First-principles data

Na2SrSiO4 (I-42m) / AM05 / volume: 13.3 Å³ per atom
Zn2CdMg2O5 (I-4m2, No. 119) / MS-PBEl / volume: 13.0 Å³ per atom